Computed values

Compound & Symmetry & Theory & Remark & Result \\
\hline
film of hexagonal NbAu₂(101̄0) on body-centered cubic tungsten(100), lattice match 3 & - & r2SCAN+rVV10 & - & work of separation (WoS) 5.07 J/m²; shortest film–substrate distance 2.49 Å; contact potential Vc -0.308 eV \\
Sr-doped Ni at 600 K & - & r²SCAN & - & intergranular segregation free energy -2.26 eV; E_seg at the most stable site -2.46 eV; solute misfit volume 16.3 Å³ \\
Bi(0001) on Sn-ended Zr2SnC(0001) (211 MAX structure) & - & r2SCAN+rVV10 & - & interfacial cleavage energy 0.750 J/m²; work of adhesion Wad (at most 2γ_metal) 0.622 J/m²; contact angle θ 0 degrees; interface spacing 2.80 Å \\
Pnma Ru2Si(001) on R-3m YOF(0001) & - & r2SCAN+rVV10 & - & shortest film–substrate distance 2.45 Å; interface dipole potential step ΔV 0.664 eV \\
film of monoclinic PbTi₃O₇(001) on rhombohedral Al₆Ge₅(112̄0) & - & r2SCAN+rVV10 with HSE06 band edges & - & ΔEv (PbTi₃O₇ relative to Al₆Ge₅) -2.24 eV; ΔEc (PbTi₃O₇ relative to Al₆Ge₅) 0.236 eV \\
monoclinic InGa₂N₃ & Cm, no. 8 & derived from HSE06 and from an estimate of the branch point (r2SCAN+rVV10) & - & EBP − E_CBM (shifted) -0.044 eV \\
interface of InAs₀.₅₆₂₅P₀.₃₁₂₅Sb₀.₁₂₅ with indium arsenide, pseudomorphic on InAs(001) & - & HSE06 + SOC & - & ΔEc (InAs relative to InAs₀.₅₆₂₅P₀.₃₁₂₅Sb₀.₁₂₅) -0.127 eV; ΔEv (InAs₀.₅₆₂₅P₀.₃₁₂₅Sb₀.₁₂₅ relative to InAs) 0.0631 eV; calculated Eg(InAs₀.₅₆₂₅P₀.₃₁₂₅Sb₀.₁₂₅) 0.364 eV; calculated Eg(InAs) 0.300 eV \\
film of tetragonal AlGaAs₂(100) [zincblende (110)] on tetragonal tin monoxide (001) & - & r2SCAN+rVV10 with HSE06 band edges & - & ΔEv (AlGaAs₂ relative to SnO) -0.130 eV; ΔEc (AlGaAs₂ relative to SnO) 1.38 eV \\
film of rhombohedral neodymium aluminate (112̄0) on cubic strontium titanate (110), lattice match 2 & - & r2SCAN+rVV10 with HSE06 band edges & 4f levels left out & ΔEv (NdAlO₃ relative to SrTiO₃) -0.173 eV; ΔEc (NdAlO₃ relative to SrTiO₃) 2.17 eV \\
interface of Si₁₋ₓGeₓ (x = 0.75) with Si₁₋ₓSnₓ (x = 0.125), pseudomorphic on Si(001) & - & HSE06 + SOC & - & ΔEc (Si₀.₈₇₅Sn₀.₁₂₅ relative to Si₀.₂₅Ge₀.₇₅) -0.301 eV; ΔEv (Si₀.₂₅Ge₀.₇₅ relative to Si₀.₈₇₅Sn₀.₁₂₅) 0.292 eV; calculated Eg(Si₀.₂₅Ge₀.₇₅) 0.608 eV; calculated Eg(Si₀.₈₇₅Sn₀.₁₂₅) 0.600 eV \\
trimolybdenum silicide/germanium(001) Schottky contact & - & r²SCAN & - & interface energy per unit area 1.31 J/m² \\
tetragonal MgZrGa₂ & P4/mmm, no. 123 & r²SCAN & - & total magnetic moment per atom 0.00 μB/atom \\
film of monoclinic XeF₃(010) on titanium dioxide (110) [P4₂/mnm] & - & r2SCAN+rVV10 & - & work of separation (WoS) 0.747 J/m²; shortest film–substrate distance 1.88 Å; interface dipole potential step ΔV 0.311 eV \\
Pnma NiGe(001) on Fm-3m Cu(100) & - & r2SCAN+rVV10 & - & work of separation (WoS) 2.70 J/m²; shortest film–substrate distance 2.30 Å; contact potential Vc -0.221 eV \\
rhombohedral ordered ZnSe₀.₈S₀.₂ & R3m, no. 160 & r²SCAN & - & shear elastic modulus 31 GPa; Young's modulus 81 GPa \\
film of 4H silicon carbide (101̄0) on orthorhombic ScAlN₂(100) [wurtzite (11-20)] & - & r2SCAN+rVV10 & - & work of separation (WoS) 2.84 J/m²; shortest film–substrate distance 1.55 Å; interface dipole potential step ΔV 0.397 eV \\